Simulation summary

HfZrO4 (HZO) (Pc, no. 7), vacant oxygen site adjacent to a substitutional gallium impurity at the hafnium site, polar orthorhombic phase, Hf and Zr in alternate (001) planes, charge -2, spin 1/2, on the O site with 2 Hf and 1 Zr at a mean 2.11 Å, about C1 symmetry, nucleus: Hf with 6 O at 2.03 to 2.33 Å, 3.3 Å from the atom with the most spin by r2SCAN on HSE06 geometries (remark: hardly checked against measurements for such a metal; the isotropic part lacks core polarization) → isotropic ¹⁷⁷Hf hyperfine coupling a -1.27 MHz, axial ¹⁷⁷Hf hyperfine coupling b (A∥ = a + 2b) 2.61 MHz
monoclinic hafnia (P21/c, no. 14), substitutional yttrium impurity at the hafnium site adjacent to a substitutional fluorine impurity at the oxygen site, charge +1, spin 1/2, on the O site with 3 Hf at a mean 2.08 Å, about C1 symmetry, nucleus: Hf with 7 O at 2.06 to 2.18 Å, 2.13 Å from the atom with the most spin by r2SCAN on HSE06 geometries (remark: the isotropic part lacks core polarization) → isotropic ¹⁷⁷Hf hyperfine coupling a -19.5 MHz, axial ¹⁷⁷Hf hyperfine coupling b (A∥ = a + 2b) 0.73 MHz